First-principles data

crystal, space group, case, theory, E_f [eV/atom]
Na5LiBiAs, P4/nmm, -, r2SCAN+rVV10, -0.52
Na3MgAsS, P21/m, -, r2SCAN+rVV10, -1.01
KLuZnSe3, Cmcm, -, r2SCAN+rVV10, -1.59
Cu5Co3Mn2S8, I-42m, -, r2SCAN, -0.45
Ba2Cu3P4, Ibam, -, r2SCAN, -0.73
C3PO3N3, R3m, -, r2SCAN+D4, -0.48
YCoSi3, I4mm, -, r2SCAN, -0.62
LaYCu2Te4, C2/m, -, PBEsol, -0.93
YbNiSi, Pnma, -, r2SCAN, -0.70
YMnGe, Pnma, -, PBE, -0.53
CsKVF7, P2_1/m, -, r2SCAN+U, -2.96
HfTa3C4, Pm-3m, -, r2SCAN, -0.80
Mn4SiSe2, I4/mmm, -, r2SCAN, -0.56
Li3NbO4, I-42m, no spin, r2SCAN, -2.58
CuAlCl4, P-42c, -, r2SCAN+rVV10, -1.44
Li9Mg7N8, F-43m, -, PBEsol, -0.62
PrMn2SiC, Cmcm, -, PBE, -0.36
CuNiTe2O8, P2_1/c, -, HSE06, -0.98
SrIn2S4, R-3m, -, HSE06, -1.10
AgBaCuO4, C2/m, -, r2SCAN, -1.21
Li2Mg2V3F12, P-31m, -, r2SCAN+U, -3.21
KLaCo4P4, P4/mmm, spin-restricted, r2SCAN, -0.77
SrLaNiO4, I4mm, -, r2SCAN, -2.65
Ta7Ni6, R-3m, -, r2SCAN, -0.27